Computed values

With PBEsol on r2SCAN geometries, we obtain for one impact of a neutral 25 eV Ar atom on β-phase Si3N4(0001), clean and reconstructed (θi = 0°, aim point 0.1 Å off the centre of the largest gap between the top atoms, impact parameters 0.24 Å to N (1.7 Å below the top) and 1.54 Å to Si (1.9 Å below the top), T = 0 K, at the instant of maximum force on the projectile) (remark: not checked against measurements; one trajectory, not a mean) a potential energy referenced to the undisturbed surface and a distant projectile of 9.47 eV.